DFT results

[GLLB-SC] MgCd3SeTe3 in Amm2: electron band mass = 0.11 m_e
[optB88-vdW] ordered GeS0.6Te0.4 in C2/m (remark: doubtful): electron band mass = 0.13 m_e
[PBEsol] CaAl2Se4 (calcium aluminum selenide) in I422: electron band mass = 0.37 m_e
[r2SCAN] SiC3O8 in C2: electron band mass = 0.73 m_e
[LDA] Cs3RbCu2P2 (cesium rubidium copper phosphide) in Pm: electron band mass = 0.35 m_e
[r2SCAN] ordered In0.5Ga0.5Se in C2/c: electron band mass = 0.36 m_e
[PBEsol+U] GaNbO4 (gallium niobate) in Cmcm: electron band mass = 0.82 m_e
[r2SCAN+D3(BJ)] HfTiZr2S6Se2 in Cm (remark: doubtful): electron band mass = 0.65 m_e